MoN$_2$ [P-6m2, No. 187], (0001) plane strained biaxially by -3%, remaining dimensions unchanged by DFT-HSE06 → calculated band gap 1.58 eV
SrAuCuGe2 [I-4m2], +1.5% biaxial strain in the (001) plane by DFT-PBEsol → volume 19.8 Å³/atom
CdHg4SSeTe3 [Cm] by SevenNet-0 (machine-learned potential) → volume 33.4 Å³/atom
Ca$_2$SnF$_8$ [C2/m, No. 12], sheared by +2.25% between the [010] and [001] axes by r²SCAN+D3(BJ) → mean electronic relative permittivity 2.166, long-wavelength refractive index (mean over directions) 1.472
Ti$_2$NbZn$_3$ [P4/mmm, No. 123] by DFT-r2SCAN → resistivity times mean free path, ρλ (along c) 22.84 10⁻¹⁶ Ω m²
laitakarite (Bi4Se3) [R-3m], -3% uniaxial strain along [1-100] by GFN1-xTB (tight binding) → energy relative to the unstrained cell 3.930 meV/atom, uniaxial stress, positive in tension -1.488 GPa
Mn3Si [P63/mmc], on the lattice of Mn3Ge by vdW-DF2 → magnetic moment 1.21 μB/atom
BaCaAg$_2$As$_2$ [P-3m1, No. 164], -1% isotropic strain within the (11-20) plane by r²SCAN+SOC → energy relative to the unstrained cell 1.692 meV/atom, mean in-plane stress, positive in tension -1.111 GPa
WCoNiSi3 [Pmm2] by HISS → volume 13.3 Å³/atom
Ga3AsSb2 [I-4m2] by DFT-r2SCAN → lowest optical phonon at the zone centre (negative if imaginary) 57.10 cm⁻¹, mean lattice thermal conductivity at 300 K 22.98 W/(m K), lattice thermal conductivity across the c axis at 300 K 24.66 W/(m K), lattice thermal conductivity along the c axis at 300 K 19.60 W/(m K), mean lattice thermal conductivity at 300 K with a single isotope of each element 23.45 W/(m K)
K$_2$PbI$_4$ [C2/m, No. 12] by PET-OMat-S (machine-learned potential) → formation energy -1.23 eV/atom
BaZnSbH [P3m1] by DFT-r2SCAN → formation energy -0.82 eV/atom
Ta$_4$Nb$_2$Mo [Cmmm, No. 65] by HSE12 → density of states within about 0.4 eV of the Fermi level 0.565 states/eV per atom, energy of mixing from Ta4Nb3 and Ta4Mo3 in the P6/mmm structure -13.95 meV/atom
CaPdNiP$_2$ [I-4m2, No. 119], [001] axis strained uniaxially by +1.2% by PBEsol+DMFT → calculated band gap 0.00 eV
NbV3Au4 [I4/mmm] by DFT-HSE06 → formation energy -0.18 eV/atom
RbNaZn$_2$P$_2$ [P-3m1, No. 164] by GAM → volume 24.0 Å³/atom
CaZn$_4$Se$_4$Te [Imm2, No. 44], sheared by +4.5% between the [100] and [010] axes by DFT-r2SCAN → energy relative to the unstrained cell 1.952 meV/atom, shear stress 0.534 GPa
wurtzite AlAs by TASK → calculated smallest direct gap 3.193 eV [expt.: AlAs (F-43m): smallest direct gap 3.1 eV (0 K, at zone centre)]
AgGaSeTe [I2$_1$2$_1$2$_1$, No. 24], at the lattice parameters of AgAlSeTe by TPSSh → calculated band gap 1.09 eV
In$_6$NP$_4$As [P3m1, No. 156] by r²SCAN50 → calculated smallest direct gap 1.962 eV
Sc$_2$S$_3$ [C2/m, No. 12] by DFT-HSE06 → lowest optical phonon at the zone centre (negative if imaginary) 127.9 cm⁻¹
In4GaAs4Sb [I-4m2] by DFT-PBEsol → formation energy -0.16 eV/atom
MoTeS$_4$ [P2/m, No. 10], (100) plane strained biaxially by +3%, remaining dimensions unchanged by r²SCAN+rVV10 → magnetic moment 0.33 μB/atom
Mg4MnSe2Te3 [Imm2], on the lattice of Cd4MnSe2Te3 by DFT-PBEsol → lowest optical phonon at the zone centre (negative if imaginary) 37.14 cm⁻¹